Calculated properties

Calculations on copper gallium aluminum sulfide (Cu2GaAlS4) [I-4, No. 82] (fixed Cu2GaAlSe4 cell) with DFT-PBE yield a ⟨d_NN⟩ of 2.412 Å and a ⟨d⟩ from the S site to its 4 NNs of 2.441 Å.
With DFT-PBE, we obtain for the Au-Zn compound AuZn [Pm-3m, No. 221] (fixed AuCd cell) a ⟨d_NN⟩ of 2.933 Å and a ⟨d⟩ from the Zn site to its 8 NNs of 2.933 Å.
Calculations on Mg2Sb2Te5 [P-3m1, No. 164] (fixed Cd2Sb2Te5 cell) with PBE+D3(BJ) yield a ⟨d_NN⟩ of 2.970 Å and a ⟨d⟩ from the Mg site to its 6 NNs of 2.966 Å.
Calculations on Hg4SeTe3 [R3m, No. 160] (fixed Cd4SeTe3 cell) with DFT-PBEsol yield a ⟨d_NN⟩ of 2.746 Å and a ⟨d⟩ from the Hg site to its 4 NNs of 2.770 Å.
With DFT-PBE, we obtain for tantalum oxide (Ta2O5) [Cmmm, No. 65] (uniaxial [100] strain of +3%, laterally clamped) a ⟨d_NN⟩ of 1.971 Å, a shortest bond length from Ta to its first coordination sphere of 1.933 Å and a longest Ta bond length in the first coordination shell of 2.222 Å.
Calculations on a sheet of Hf3Se5Te (uniaxial ε = -1.6% along the shortest lattice translation) with DFT-PBE yield a ⟨d_NN⟩ of 2.694 Å, a vertical height h between the lowest and highest atoms of 3.433 Å, a shortest bond length from Se to its first coordination sphere of 2.666 Å, a longest Se bond length in the first coordination shell of 2.686 Å and an in-plane transverse strain of 0.336 %.
Calculations on chromium molybdenum nitride (Cr3MoN2) [Imm2, No. 44] (fixed Ti3MoN2 cell) with DFT (LDA) (remark: doubtful) yield a ⟨d_NN⟩ of 1.970 Å and a ⟨d⟩ from the Cr site to its 3 NNs of 2.057 Å.
Calculations on indium gallium sulfide (InGaS2) [P3m1, No. 156] (fixed InGaSe2 cell) with r2SCAN+D3(BJ) yield a ⟨d_NN⟩ of 2.479 Å and a ⟨d⟩ from the S site to its 3 NNs of 2.479 Å.
With DFT-PBEsol, we obtain for manganese iron silicide (MnFeSi) [P6_3/mmc, No. 194] (fixed MnFeGe cell) a ⟨d_NN⟩ of 2.389 Å and a ⟨d⟩ from the Si site to its 11 NNs of 2.536 Å.
Calculations on lead cadmium sulfide (PbCdS2) [R-3m, No. 166] (fixed PbCdSe2 cell) with DFT-PBE yield a ⟨d_NN⟩ of 2.941 Å and a ⟨d⟩ from the S site to its 6 NNs of 2.991 Å.
With DFT-PBE, we obtain for hafnium carbide (HfC) [Fm-3m, No. 225] (fixed TaC cell) a ⟨d_NN⟩ of 2.239 Å and a ⟨d⟩ from the Hf site to its 6 NNs of 2.239 Å.
Calculations on TaSiAs [P4/nmm] (+1% biaxial strain in the (001) plane, other dimensions held) with DFT-PBEsol yield a ⟨d_NN⟩ of 2.617 Å, a shortest bond length from Ta to its first coordination sphere of 2.666 Å and a longest Ta bond length in the first coordination shell of 2.799 Å.
With DFT-PBEsol, we obtain for lanthanum yttrium aluminum oxide (LaYAl2O6) [R32, No. 155] (uniaxial [0001] strain of +2.4%, laterally clamped) a ⟨d_NN⟩ of 1.998 Å, a shortest bond length from La to its first coordination sphere of 2.394 Å and a longest La bond length in the first coordination shell of 2.394 Å.
Calculations on Cu4OS [P-43m] (+2% uniaxial strain along [111], other dimensions held) with DFT-PBEsol yield a ⟨d_NN⟩ of 1.892 Å, a shortest bond length from S to its first coordination sphere of 2.111 Å and a longest S bond length in the first coordination shell of 2.112 Å.
Calculations on NbMo [Cmmm] (+3% biaxial strain in the (100) plane, other dimensions held) with DFT-r2SCAN yield a ⟨d_NN⟩ of 2.825 Å, a shortest bond length from Mo to its first coordination sphere of 2.825 Å and a longest Mo bond length in the first coordination shell of 2.863 Å.
With DFT-PBE, we obtain for PtBi4 [P4/nbm] (+1.8% shear strain between [110] and [001]) a ⟨d_NN⟩ of 2.954 Å, a shortest bond length from Pt to its first coordination sphere of 2.951 Å and a longest Pt bond length in the first coordination shell of 2.964 Å.
Calculations on epsilon-Ag3Sn [Pmmn, No. 59] ((010) biaxial strain, ε_∥ = +4.5%, ε_⊥ = 0) with DFT-PBEsol yield a ⟨d_NN⟩ of 2.956 Å, a shortest bond length from Sn to its first coordination sphere of 2.964 Å and a longest Sn bond length in the first coordination shell of 3.102 Å.
With DFT-PBE, we obtain for GaIn2N3 [P3m1] (on the lattice of GaSc2N3) a ⟨d_NN⟩ of 2.022 Å and a ⟨d⟩ from the In site to its 4 NNs of 2.102 Å.
Calculations on ruthenium cobalt boride (RuCoB2) [I-4m2, No. 119] (fixed FeCoB2 cell) with DFT-PBEsol yield a ⟨d_NN⟩ of 1.892 Å and a ⟨d⟩ from the Ru site to its 7 NNs of 2.179 Å.
Calculations on MnSiO4 [Cmmm, No. 65] ((001) biaxial strain, ε_∥ = +1%, ε_⊥ = 0) with DFT-PBE yield a ⟨d_NN⟩ of 1.826 Å, a shortest bond length from Mn to its first coordination sphere of 1.877 Å and a longest Mn bond length in the first coordination shell of 1.965 Å.
With DFT-PBE, we obtain for aluminum boride (AlB2) [P6/mmm, No. 191] (fixed MgB2 cell) a ⟨d_NN⟩ of 2.017 Å and a ⟨d⟩ from the Al site to its 12 NNs of 2.500 Å.
With rev-vdW-DF2, we obtain for Sn2SeCTe5 [P3m1, No. 156] (fixed Ge2SeCTe5 cell) a ⟨d_NN⟩ of 2.804 Å.
Calculations on a sheet of tin selenide (SnSe) (fixed GeSe cell) with DFT-PBEsol yield a ⟨d_NN⟩ of 2.722 Å, a vertical height h between the lowest and highest atoms of 3.402 Å and a ⟨d⟩ from the Sn site to its 3 NNs of 2.848 Å.
With DFT-PBE, we obtain for Cd2SiO4 [I4/mmm] (on the lattice of Mg2SiO4) a ⟨d_NN⟩ of 1.821 Å and an average distance from the Cd site to the atoms in its nearest-neighbour shell of 2.050 Å.